Computed values

According to HISS, Ta3Pt4Cu (Pmmm) (remark: without LO-TO splitting) has a highest Γ-point phonon frequency of 197 cm^-1.

At the r2SCAN+rVV10 level, SrIn2I4 (strontium indium iodide) (C2/m, monoclinic) ((010) in-plane biaxial strain of -2.4%) (remark: without LO-TO splitting) shows a highest Γ-point phonon frequency of 141 cm^-1.

At the r2SCAN meta-GGA level, Sc2TiTe4 (scandium titanium telluride) (Cmmm, orthorhombic) (lattice parameters set to Sc2HfTe4 values) (remark: without LO-TO splitting) shows a highest Γ-point phonon frequency of 229 cm^-1.

At the HSE06 hybrid DFT level, CdZn4Se5 (cadmium zinc selenide) (R3m, rhombohedral) (biaxially strained by -2.25% in the (0001) plane, cell otherwise fixed) (remark: without LO-TO splitting) shows a highest Γ-point phonon frequency of 252 cm^-1.

According to rVV10, Sb2S3 (diantimony trisulfide) (P21/c, monoclinic) ((010) in-plane biaxial strain of +1.6%) (remark: without LO-TO splitting) has a highest Γ-point phonon frequency of 319 cm^-1.

At the r2SCAN meta-GGA level, CsTiO6Cl (P312, trigonal) ((0001) in-plane biaxial strain of -1.2%) (remark: without LO-TO splitting) shows a highest Γ-point phonon frequency of 784 cm^-1.

At the DFT (PBEsol) level, Au3CuAg2 (C2/m) (-1.5% uniaxial strain along [010]) (remark: without LO-TO splitting) shows a highest Γ-point phonon frequency of 179 cm^-1.

According to SevenNet-l3i5+D3(BJ) (machine-learned potential), YInO2S (P4mm, tetragonal) (remark: without LO-TO splitting) has a highest Γ-point phonon frequency of 504 cm^-1.

At the DFT (PBEsol) level, intermetallic SrAu2InSn (Imm2, orthorhombic) (remark: without LO-TO splitting) shows a highest Γ-point phonon frequency of 180 cm^-1.

At the N12 level, Hf2MoN (hafnium molybdenum nitride) (Immm, orthorhombic) (remark: without LO-TO splitting) shows a highest Γ-point phonon frequency of 739 cm^-1.

At the r2SCAN meta-GGA level, Ba4Tl3InP4 (Cm) (remark: without LO-TO splitting) shows a highest Γ-point phonon frequency of 237 cm^-1.

According to MACE-MPA-0 (machine-learned potential), Pb2CuAuO4 (P4/mmm) (remark: without LO-TO splitting) has a highest Γ-point phonon frequency of 613 cm^-1.